Computed values

When the (311) surface of CuZr4S8 (F-43m) is calculated with r2SCAN, the specific surface energy is 0.67 J m⁻².
We ran phonons alone in r²SCAN, at 300 K on Nd5Sb3 (P63/mcm) and found that its mean free path of conduction electrons at 300 K with the r2SCAN meta-GGA is 3.5 nm.
When MnCo2Al4 (R-3m) is calculated with r2SCAN, the net magnetization is 0.00 μB per atom.
We ran r²SCAN+rVV10 on tetragonal SnBeSb<sub>2</sub> (I-42d, #122) and found that its LTC in the direction of easiest heat flow at 300 K from the phonon Boltzmann equation at the r2SCAN level is 20.99 W/m-K.
When monoclinic In<sub>2</sub>NiGeO<sub>6</sub> (P2<sub>1</sub>/c, #14) is calculated with r²SCAN+U, the average volume per atom is 10.5 Å³/atom.
When the (1 1 1) cubic BaF<sub>2</sub> surface (Fm-3m, #225) is calculated with r2SCAN, the specific surface energy is 0.35 J m⁻². Measurements on the (111) surface of BaF2 (Fm-3m) find a surface energy of 0.28 J/m² ((111) face, extrapolated to 0 K, cleavage or contact angle).
We ran r2SCAN on trigonal SnAl<sub>2</sub>Ga<sub>3</sub>Y<sub>3</sub>O<sub>14</sub> (P321, #150) and found that its high-frequency dielectric constant ε<sub>∞</sub> (r2SCAN) is 3.58.
We ran r2SCAN on monoclinic Ti<sub>5</sub>CaSr<sub>2</sub>Ba<sub>2</sub>O<sub>15</sub> (Pm, #6) and found that its calculated Kane energy E<sub>P</sub> of the lowest direct interband transition is 0.00 eV.
When tetragonal InZnAgTe<sub>3</sub> (I-42d, #122) (temperature: 300) is calculated with Boltzmann equation in PET-MAD, on a structure that the potential relaxed and DFT didn't, the mean phonon thermal conductivity κ<sub>ph</sub> at 300 K from the Peierls-Boltzmann equation with a learned interatomic potential is 2.04 W/m-K, the isotropic average of κ<sub>l</sub> at 300 K in the absence of isotopic disorder (MLFF-based Boltzmann transport calculation) is 2.06 W/m-K, the average phonon linewidth-to-frequency ratio at 300 K from the Boltzmann transport equation with a machine-learned interatomic potential is 2.52 %, the relative coherence contribution to the lattice thermal conductivity at 300 K (BTE, machine-learned potential) is 6.98 %, the fractional four-phonon scattering rate Γ<sub>4</sub>/Γ<sub>tot</sub> of heat-carrying phonons at 300 K from the Boltzmann transport equation (BTE) using an ML interatomic potential is 19.6 % and the phonon mean free path at 50% cumulative lattice thermal conductivity at 300 K (BTE, machine-learning potential) is 85.0 nm.
When orthorhombic AlFe<sub>3</sub>Mn<sub>4</sub> (Fmmm, #69) (double counting: fixed, bands: r2scan, kelvin: 600) is calculated with r²SCAN+DMFT at 600 K with a fixed double counting, paramagnetic, with an assumed rate for phonons, the electrical resistivity at 600 K from dynamical mean-field theory is 88 micro-ohm cm and the DMFT thermopower in the paramagnetic state at 600 K is -1 uV/K.
When SrCa3O4 (C2/m) (temperature: 300) is calculated with HSE06, the largest eigenvalue of the κ<sub>l</sub> tensor at 300 K (HSE06 + BTE) is 8.84 W/m-K, the average isotopically pure lattice thermal conductivity at 300 K (BTE, HSE06) is 7.46 W/m-K, the four-phonon scattering fraction for heat-carrying phonons at 300 K (BTE, HSE06) is 7.3 %, the κ-weighted median phonon MFP (HSE06, BTE, 300 K) is 33.1 nm, the κ<sub>ph</sub>(300 K) along a from HSE06 Boltzmann transport calculations is 7.08 W/m-K and the phononic thermal conductivity κ<sub>ph</sub> parallel to the crystallographic b axis at 300 K from the BTE at the HSE06 level is 8.84 W/m-K.
When MgNb4VO12 (P1) is calculated with r²SCAN+U, the Λ<sub>50</sub> (r2SCAN+U phonon BTE, 300 K) is 42.8 nm and the four-phonon contribution to the total scattering rate of heat-carrying phonons at 300 K (BTE, r2SCAN+U) is 4.7 %.
We ran r2SCAN on orthorhombic Zr<sub>2</sub>LuN<sub>3</sub> (Immm, #71) and found that its mass density is 8.95 g/cm³, its energy above the convex hull of competing phases is 9 meV per atom, its cohesive energy of the solid is 7.00 eV/atom and its D(E<sub>F</sub>) is 0.25 per eV per atom.
When λ-PrBO<sub>3</sub> is calculated with r2SCAN, the bulk modulus B<sub>0</sub> is 121 GPa.
We ran AMSET without the carriers' screening of phonons (r²SCAN's bands fitted to HSE06's, with spin-orbit coupling) on monoclinic Cu<sub>2</sub>PbO<sub>2</sub> (C2/c, #15) (temperature: 600, bands: hse06, carriers: holes, doping: 19) and found that its thermoelectric power from AMSET for 10¹⁹ holes/cm³ at 600 K is 585 uV/K, its p-type PF_max (AMSET, 600 K) is 5.9 μW/(cm K²), its doping-optimised p-type AMSET power factor along the most favourable axis at 600 K is 9.2 μW/(cm K²), its p-type power factor anisotropy at 600 K (AMSET, best-axis peak over worst-axis value at the same doping) is 2.5 and its maximum p-type thermoelectric figure of merit at 600 K (assumed κ<sub>L</sub>) is 0.32.
We ran an independent-particle absorption spectrum (r²SCAN, shifted to HSE06's gap) on Ag3BO3 (R-3c) (gap: HSE06, wavelength: 589, thickness: 500) and found that its calculated absorption onset offset E<sub>onset</sub> − E<sub>g</sub> is 0.86 eV, its n(589 nm) is 2.23 and its optical birefringence at 589 nm is 0.132.
We ran r2SCAN on hexagonal Zr<sub>5</sub>Si<sub>3</sub>N (P6<sub>3</sub>/mcm, #193) and found that its mass density is 6.04 g/cm³, its energy above the convex hull of competing phases is 0 meV per atom, its cohesive energy of the solid is 6.41 eV/atom and its D(E<sub>F</sub>) is 0.36 per eV per atom.
When hexagonal Ti<sub>2</sub>GeN (P6<sub>3</sub>/mmc, #194) is calculated with r2SCAN, the 300 K resistivity of 8-nm-wide square nanowires calculated with the r²SCAN functional is 22.9 micro-ohm cm.
We ran PBEsol on Ti6In2O (C2/m) and found that its average volume per atom is 15.7 Å³/atom.
We ran PBEsol on zinc-blende BAs and found that its E<sub>form</sub> is -0.04 eV/atom.
We ran r2SCAN on the (1 1 0) Ga<sub>2</sub>Ca<sub>3</sub>Si<sub>3</sub>O<sub>12</sub> garnet surface and found that its ionization potential is 6.00 eV.
When rock-salt ScAs (Fm-3m) is calculated with r2SCAN, the λ⟨ω²⟩ (r2SCAN, with any SOC correction) is 72 meV² and the logarithmic average phonon frequency ω<sub>log</sub> is 23.3 meV.
When Hf3Co2In3 (P-62m) is calculated with PBEsol, the modulus of elasticity in shear is 67 GPa and the elastic modulus (E) is 172 GPa.
We ran Boltzmann equation in r²SCAN, with Ca's mass set to 24.3 on Ca4SeS3 (Pm-3m) (temperature: 300, grain: 20, mass of: Ca, mass: 24.3) and found that its mean phonon thermal conductivity κ<sub>ph</sub> for 20 nm grains at 300 K from the Boltzmann transport equation with r2SCAN force constants and an altered mass for one atomic species is 4.93 W/m-K.
We ran r²SCAN+rVV10 on monoclinic Ta<sub>2</sub>AgTe<sub>4</sub> (Pm, #6) and found that its E<sub>form</sub> is -0.34 eV/atom.
We ran r2SCAN on tetragonal Ni<sub>5</sub>La<sub>2</sub>C<sub>3</sub> (P4/mbm, #127) (remark: only rough, in a semimetal) and found that its ratio of the second-largest to the largest principal plasma energy is 1.
When Cs2TlMoF6 (Fm-3m) is calculated with r²SCAN+U, the modulus of elasticity in shear is 13 GPa and the elastic modulus (E) is 36 GPa.
When triclinic NiGeO<sub>2</sub> (P1, #1) is calculated with r²SCAN+U (remark: without scattering by spins), the lattice thermal conductivity along the a axis at 300 K from the Boltzmann transport equation with r2SCAN+U is 2.34 W/m-K, the lattice thermal conductivity along the b axis at 300 K (BTE, r2SCAN+U) is 3.15 W/m-K, the κ<sub>ph</sub> ∥ c (300 K, BTE, r2SCAN with Hubbard U) is 2.97 W/m-K, the largest eigenvalue of κ<sub>lat</sub> (r2SCAN+U, phonon BTE, T = 300 K) is 3.91 W/m-K and the κ<sub>l</sub>,avg (300 K, isotopically pure, BTE, r²SCAN+U) is 2.77 W/m-K.
We ran r2SCAN on orthorhombic VBiCa<sub>2</sub>O<sub>6</sub> (Cmc2<sub>1</sub>, #36) and found that its bulk modulus B<sub>0</sub> is 69 GPa.
When monoclinic La<sub>2</sub>C<sub>3</sub>N<sub>6</sub> (C2/m, #12) is calculated with HSE06, the calculated energy band gap is 3.83 eV.
When cubic ordered Mg<sub>0.25</sub>Zn<sub>0.75</sub>O (P-43m, #215) is calculated with HSE06, the κ<sub>ph</sub>(300 K) along a from HSE06 Boltzmann transport calculations is 37.59 W/m-K, the phononic thermal conductivity κ<sub>ph</sub> parallel to the crystallographic b axis at 300 K from the BTE at the HSE06 level is 37.59 W/m-K, the c-axis lattice thermal conductivity at 300 K from the Boltzmann transport equation with HSE06 is 37.59 W/m-K, the κ-weighted median phonon MFP (HSE06, BTE, 300 K) is 177.2 nm, the average isotopically pure lattice thermal conductivity at 300 K (BTE, HSE06) is 40.58 W/m-K and the four-phonon scattering fraction for heat-carrying phonons at 300 K (BTE, HSE06) is 7.3 %.
When orthorhombic IrScSi (Pnma, #62) is calculated with r²SCAN+rVV10, the modulus of elasticity in shear is 100 GPa and the elastic modulus (E) is 254 GPa.